{"compound": "MgTi4N5", "space_group": "Immm", "system": "neutral Ti_{Mg} center, pure-element reservoirs, 50-atom supercell", "method": "PBEsol", "formation energy [eV]": -1.98}